## cobalt tin telluride Co$_2$Sn$_3$Te$_3$ (R-3), wavelength: 850, thickness: 500, diameter: 5, bias: 0, gap: HSE06, bands: semilocal
a photodiode's simulation (drift-diffusion, with HSE06's gap and AMSET on r2SCAN's bands) results
quantum efficiency at 850 nm: 81 %
saturation current density: 3579.9 A/cm²

## potassium telluride K$_2$Te (Fm-3m), wavelength: 850, thickness: 1500, diameter: 20, bias: 2, gap: HSE06, bands: hse06
a photodiode's simulation (drift-diffusion, with HSE06's gap and carriers and r2SCAN+rVV10's spectrum) results
quantum efficiency at 850 nm: 0.00 %
bandwidth-efficiency product: 0.00 GHz